DFT results

formula & symmetry & system & functional & remark & result \\
\hline
SiB8O8F12 & P1, No. 1 & - & r²SCAN & without LO-TO splitting & top optical phonon 1350 cm⁻¹ \\
CuBe2GaTe4 & I-4, No. 82 & (100) slab & r²SCAN+rVV10 & - & surface energy 0.86 J/m² \\